{"formula": "Ti3F6Br4Cl2", "sg": "C2/m", "xc": "PET-MAD-S 1.6+D3(BJ) (machine-learned potential)", "formation energy [eV/atom]": -2.6}
{"formula": "Co2 Si2 Ti1 V1", "sg": "No. 11", "case": "(010) facet, 7.3 Å film", "xc": "WC", "remark": "doubtful: it includes the strain energy of another functional's geometry", "surface energy [J/m2]": 3.2}
{"formula": "Bi1 I2 Sb1 Se2", "sg": "No. 11", "xc": "PET-OMat-S+D3(BJ) (machine-learned potential)", "volume [Å³/atom]": 31}
{"formula": "Ga5P3As2", "sg": "R3m", "case": "(11-20) surface, 4.0 Å film", "xc": "r2SCAN+D4", "computed smallest direct gap [eV]": 2.240, "experiment": "GaP0.6As0.4 (alloy, F-43m): smallest direct gap = 2.16 eV (polycrystal, 1e+17 carriers per cm³, 300 K, electroreflectance)"}
{"formula": "Pt1 Si1 Ti1", "sg": "No. 62", "case": "(001) facet, 18.3 Å film", "xc": "HSE06", "computed band gap [eV]": 0.0}
{"formula": "As1 In3 P2", "sg": "No. 44", "xc": "MS2", "electron effective mass [m_e]": 0.04}
{"formula": "zircon-type hafnium orthosilicate", "case": "(110) facet, 11.6 Å film", "xc": "r2SCAN+D3(BJ)-ATM", "computed smallest direct gap [eV]": 5.176}
{"formula": "C1 Ge1 Si2", "sg": "No. 156", "xc": "PBE", "remark": "doubtful", "density of states within about 0.4 eV of the Fermi level [states/eV per atom]": 0.154}
{"formula": "C2 Hf1 Si1", "sg": "No. 186", "xc": "PBEsol", "computed widest gap near the Fermi level [eV]": 1.005, "computed gap between filled and empty levels [eV]": 1.005}
{"formula": "ordered Hf0.5Ti0.5Si2", "sg": "No. 6", "xc": "PBEsol", "lattice constant a [Å]": 3.583, "lattice constant b [Å]": 3.594, "density [g/cm³]": 6.279, "mean distance to the nearest neighbour [Å]": 2.519, "mean distance from Hf to its 10 nearest neighbours [Å]": 2.756}
{"formula": "Al1 Ga4 In1 N6", "sg": "No. 8", "case": "neutral gallium-site vacancy (site 2 of 4), 36-atom cell", "xc": "LDA", "mean outward shift of the defect site's first shell of neighbours [Å]": 0.178, "largest shift of a host atom [Å]": 0.217}
{"formula": "Mo3 N4 Ta1", "sg": "No. 187", "case": "neutral molybdenum-on-tantalum antisite defect, 32-atom cell", "xc": "PBEsol", "density of states within about 0.4 eV of the Fermi level [states/eV per atom]": 0.364}
{"formula": "D023-ZrGa3", "case": "(100) facet, 4.0 Å film", "xc": "PBE", "computed band gap [eV]": 0.0}
{"formula": "MgAl", "sg": "R-3m", "case": "(10-10) surface, 3.5 Å film", "xc": "MEAM (force field)", "surface energy [J/m2]": 0.6}